* rock-salt NaBr: r2SCAN meta-GGA density 3.25 g/cm^3, ΔE vs. competing phases -449 meV per atom, atomization energy per atom 3.01 eV/atom; vs observed: density = 3.21 g/cm³ (298 K), cohesive energy = 581 kJ/mol (heats of formation)
* rock-salt ScS (Fm-3m): r2SCAN meta-GGA density 3.62 g/cm^3, ΔE vs. competing phases 16 meV per atom, atomization energy per atom 5.60 eV/atom, electronic density of states at the Fermi level N(EF) 0.51 per eV per atom; vs observed: density = 3.59 g/cm³ (pycnometry)
* Ta2Fe3Ga (P63/mmc): r2SCAN meta-GGA density 12.14 g/cm^3, ΔE vs. competing phases -37 meV per atom, atomization energy per atom 5.67 eV/atom, electronic density of states at the Fermi level N(EF) 0.69 per eV per atom
* SrNiH6 (R-3m): r2SCAN meta-GGA density 3.37 g/cm^3, ΔE vs. competing phases 3 meV per atom, atomization energy per atom 2.88 eV/atom
* WC-type ZrSe (P-6m2): r2SCAN meta-GGA density 7.02 g/cm^3, ΔE vs. competing phases -141 meV per atom, atomization energy per atom 5.66 eV/atom, electronic density of states at the Fermi level N(EF) 0.08 per eV per atom
* Al1 Cd1 Ga1 Te4 (I-4): r2SCAN meta-GGA density 5.19 g/cm^3, ΔE vs. competing phases 0 meV per atom, atomization energy per atom 2.90 eV/atom
* Bi2 Mg1 Te4 (R-3m): r2SCAN+rVV10 density 6.94 g/cm^3, ΔE vs. competing phases 9 meV per atom, atomization energy per atom 2.89 eV/atom
* MnHf8Te6 (Pmmn): r2SCAN+rVV10 density 10.05 g/cm^3, ΔE vs. competing phases 12 meV per atom, atomization energy per atom 5.49 eV/atom, electronic density of states at the Fermi level N(EF) 0.48 per eV per atom
* InGeSe (R-3m): r2SCAN+rVV10 density 5.41 g/cm^3, ΔE vs. competing phases 6 meV per atom, atomization energy per atom 3.57 eV/atom
* Ga4 Mn3 (C2/m): r2SCAN meta-GGA density 6.78 g/cm^3, ΔE vs. competing phases 65 meV per atom, atomization energy per atom 3.15 eV/atom, electronic density of states at the Fermi level N(EF) 0.41 per eV per atom
* Ba1 F6 Pt1 (R-3): r2SCAN meta-GGA density 6.52 g/cm^3, ΔE vs. competing phases -207 meV per atom, atomization energy per atom 4.30 eV/atom
* Ga1 Y1 Zr1 (I4/mmm): r2SCAN meta-GGA density 5.82 g/cm^3, ΔE vs. competing phases 16 meV per atom, atomization energy per atom 4.74 eV/atom, electronic density of states at the Fermi level N(EF) 0.81 per eV per atom
* Ca1 O8 P2 Sr2 (R-3m): r2SCAN meta-GGA density 4.18 g/cm^3, ΔE vs. competing phases 14 meV per atom, atomization energy per atom 5.85 eV/atom
* Ni6 Th5 (Cmmm): r2SCAN meta-GGA density 11.05 g/cm^3, ΔE vs. competing phases -2 meV per atom, atomization energy per atom 5.64 eV/atom, electronic density of states at the Fermi level N(EF) 0.63 per eV per atom
* Al1 Pd2 Y1 (Fm-3m): r2SCAN meta-GGA density 7.59 g/cm^3, ΔE vs. competing phases 98 meV per atom, electronic density of states at the Fermi level N(EF) 0.48 per eV per atom
* Ti5Bi4 (I4/m): r2SCAN+rVV10 density 8.44 g/cm^3, ΔE vs. competing phases -10 meV per atom, atomization energy per atom 4.13 eV/atom, electronic density of states at the Fermi level N(EF) 0.57 per eV per atom
* Ca4 Mn1 O5 (C2/m): r2SCAN+U density 3.72 g/cm^3, ΔE vs. competing phases 17 meV per atom
* Pd3Cu5 (Im-3m): r2SCAN meta-GGA density 10.30 g/cm^3, ΔE vs. competing phases 11 meV per atom, atomization energy per atom 4.08 eV/atom, electronic density of states at the Fermi level N(EF) 0.23 per eV per atom
* Se1 Ti3 (I-4): r2SCAN meta-GGA density 5.69 g/cm^3, ΔE vs. competing phases -1 meV per atom, atomization energy per atom 4.85 eV/atom, electronic density of states at the Fermi level N(EF) 0.77 per eV per atom
* N1 Si3 V5 (P63/mcm): r2SCAN meta-GGA density 5.52 g/cm^3, ΔE vs. competing phases 33 meV per atom, atomization energy per atom 5.46 eV/atom, electronic density of states at the Fermi level N(EF) 0.65 per eV per atom
* Ir1 Si2 (Fm-3m): r2SCAN meta-GGA density 9.02 g/cm^3, ΔE vs. competing phases 58 meV per atom, atomization energy per atom 6.01 eV/atom, electronic density of states at the Fermi level N(EF) 0.31 per eV per atom
* O4 W1 Zr1 (I41/amd): r2SCAN meta-GGA density 8.93 g/cm^3, ΔE vs. competing phases 200 meV per atom, atomization energy per atom 6.88 eV/atom
* C40 VSi2 (P6422): r2SCAN+rVV10 density 4.77 g/cm^3, ΔE vs. competing phases -133 meV per atom, atomization energy per atom 5.35 eV/atom, electronic density of states at the Fermi level N(EF) 0.53 per eV per atom; vs observed: density = 4.71 g/cm³ (CrSi2 type, X-ray)
* columbite-(Fe) (FeNb2O6): r2SCAN+U density 5.39 g/cm^3, ΔE vs. competing phases -56 meV per atom